[DFT-PBEsol] monoclinic Ti10NiSnSb4 (C2), point defect v_Ti^{0} (6-fold site), 32-atom supercell: average DOS within approximately ±0.4 eV of the Fermi level = 1.145 states/eV per atom